DFT results

Compound & System & Method & Remark & ⁷³Ge Fermi contact hyperfine interaction [MHz] & ⁷³Ge axial hyperfine parameter b (defined by A∥ = a + 2b) [MHz] \\
\hline
germanium & vanadium interstitial, at the measured lattice, charge +1, spin 2, about Td symmetry, nucleus: Ge with 4 Ge at 2.44 to 2.45 Å, 6.19 Å from the atom with the most spin, mean of 12 alike & DD-PBE0 on HSE06 geometries & a mean over unlike nuclei or directions; the isotropic part lacks core polarization & -1.20 & -0.03 \\